First-principles data

A two-dimensional structure of ordered HgGaS0.5Se1.5 was studied in PBE, where its ⟨d_NN⟩ equals 2.551 Å, its thickness between the outermost atoms equals 4.920 Å, its lattice constant a equals 4.013 Å, its b equals 6.990 Å and its average Hg-site bond length (4 nearest neighbors) equals 2.577 Å.

Within MACE-MPA-0 (machine-learned potential), CdIn2GeO6 (space group P-6m2) is found to have a G_VRH of 27.47 GPa, a Young's modulus (Voigt–Reuss–Hill average) of 74.06 GPa, a C11 of 188.1 GPa, a C12 of 152.1 GPa, a C13 of 44.71 GPa and a C33 of 62.10 GPa.